First-principles data

Crystal; Symmetry; Method; Remark; Result
orthorhombic holmium boride HoB3; Pmc21, No. 26; the RPA on the rivals' mixture (on r²SCAN's orbitals); -; energy above the rivals' mixture by the RPA 43 meV per atom
Fm-3m Co2FeAl (110)/Pnma CaTiO3 (001); -; r²SCAN+rVV10 with HSE06 band edges; this method failed a lab check: a barrier's change between two metals on one substrate; "electron barrier 0.348 eV; hole barrier 3.58 eV"